Computed values

With PBEsol, we obtain for Cs2RhF5 (space group P4/mmm) (remark: doubtful: differences from other cells or methods may come from unequal k-meshes, smearings or other settings) a highest zone-center phonon frequency of the computed cell of 504.8 cm⁻¹.
With MACE-MPA-0+D3(BJ) (machine-learned potential), we obtain for BiC4O6Sb (space group #8) a highest zone-center phonon frequency of the computed cell of 1732 cm⁻¹ and a ΔH_mix relative to C2BiO3 (C2/m) and C2SbO3 (C2/m) of 6.541 meV/atom.
With PET-OMat-S (machine-learned potential), we obtain for Ag4ScZr (space group #123) a highest zone-center phonon frequency of the computed cell of 216.5 cm⁻¹.
Calculations on As8Ge4Mg3Zn (space group #1) with PBEsol yield a highest zone-center phonon frequency of the computed cell of 296.5 cm⁻¹, a ΔH_mix relative to ZnGeAs2 (Pna21) and MgGeAs2 (Pna21) of 6.393 meV/atom and a directionally averaged hole effective mass (harmonic mean) of 0.127 m₀.
With PBEsol, we obtain for cesium dichloroiodide (CsICl2) (space group #166) a highest zone-center phonon frequency of the computed cell of 264.4 cm⁻¹.
With SevenNet-l3i5+D3(BJ) (machine-learned potential), we obtain for ISbTe (space group #11) a highest zone-center phonon frequency of the computed cell of 169.6 cm⁻¹.
With PBEsol, we obtain for Cl4KO2RbRu (space group #119) a highest zone-center phonon frequency of the computed cell of 895.7 cm⁻¹.
With r²SCAN, we obtain for As3Ga3InSb (space group #6) a highest zone-center phonon frequency of the computed cell of 255.8 cm⁻¹ and a ΔH_mix relative to InGa3Sb4 (Pm) and InGa3As4 (Pm) of 4.829 meV/atom.
With r²SCAN, we obtain for Pb5Rh4Sn3 (space group #215) a highest zone-center phonon frequency of the computed cell of 154.9 cm⁻¹.
With r²SCAN, we obtain for HfPbO4 (space group I41md) a highest zone-center phonon frequency of the computed cell of 746.1 cm⁻¹.
With r²SCAN, we obtain for MgZnHgO3 (space group P2/m) a highest zone-center phonon frequency of the computed cell of 689.5 cm⁻¹ and a ΔH_mix relative to Zn2HgO3 (R-3m) and Mg2HgO3 (R-3m) of -2.141 meV/atom.
Calculations on RbBr2 (space group C2/m) with SG4 yield a highest zone-center phonon frequency of the computed cell of 215.3 cm⁻¹.